Cd2AsBr (space group R3m), Ga_Cd defect (3-fold site), 1 in 14 by LDA -> lattice constant a 4.358 Å, lattice constant c 20.99 Å, mean distance from the doped site to its 3 nearest neighbours 2.387 Å, change in volume per atom -1.148 %